DFT results

compound, symmetry, case, theory, remark, result
ZrIrGa2, Cmcm, "(010) surface, 9.7 Å film", r2SCAN, -, density of states within about 0.2 eV of the Fermi energy 0.620 states/eV per atom
HgBi2, P-3m1, -, rVV10, -, density of states within about 0.2 eV of the Fermi energy 0.314 states/eV per atom
Pt2Si3, P63/mmc, "(10-10) surface, 6.8 Å film", r2SCAN, -, density of states within about 0.2 eV of the Fermi energy 0.549 states/eV per atom
(11-20)-oriented Zn2Rh3Sb surface, P-3m1, 8.7 Å film, r²SCAN+SOC, -, density of states within about 0.2 eV of the Fermi energy 0.450 states/eV per atom
NbMo4Cr, P4/mmm, "(101) surface, 11.8 Å film", PBEsol, -, density of states within about 0.2 eV of the Fermi energy 0.797 states/eV per atom
(11-20)-oriented AlB2-type CrB2 surface, -, 4.4 Å film, r²SCAN+rVV10, -, density of states within about 0.2 eV of the Fermi energy 0.334 states/eV per atom; near-E_F spin polarization -10.61 %; maximum site-projected spin moment 1.207 μ_B
(0 1 0)-oriented AlPt4Sc2Ge surface, Amm2, 7.0 Å film, PBEsol, -, density of states within about 0.2 eV of the Fermi energy 0.456 states/eV per atom
(1 0 0)-oriented Nb5Ta6 surface, C2/m, 17.6 Å film, HSE06, -, density of states within about 0.2 eV of the Fermi energy 0.990 states/eV per atom
InHf4C2Sb, -, "(11-20) thin film, about 8 Å thick (on the ordered crystal's own axes), with As for the outermost Sb", PBEsol, -, density of states within about 0.2 eV of the Fermi energy 0.528 states/eV per atom
(11-20)-oriented Al2CuNi2 surface, P3m1, 5.9 Å film, r2SCAN, -, density of states within about 0.2 eV of the Fermi energy 0.548 states/eV per atom
(11-20)-oriented CuBaSi surface, P-6m2, 10.3 Å film, HSE06, -, density of states within about 0.2 eV of the Fermi energy 0.483 states/eV per atom
(11-20)-oriented ScCaB4 surface, P6/mmm, 6.3 Å film, HSE06, -, density of states within about 0.2 eV of the Fermi energy 0.140 states/eV per atom
MoTaN2, P-3m1, -, LDA, -, density of states within about 0.2 eV of the Fermi energy 0.369 states/eV per atom; mean magnitude of the group velocity on the Fermi surface 6.471 10⁵ m/s
(1 0 1)-oriented Pd2Pt4Mg2B surface, I4/mmm, 9.3 Å film, r²SCAN+rVV10, doubtful, density of states within about 0.2 eV of the Fermi energy 0.522 states/eV per atom
(1 0 0)-oriented Ni2BaSi surface, Pmmn, 4.0 Å film, LDA, doubtful, density of states within about 0.2 eV of the Fermi energy 0.501 states/eV per atom
Mg3Ir2PdIn3, P-62m, -, HSE06, -, density of states within about 0.2 eV of the Fermi energy 0.303 states/eV per atom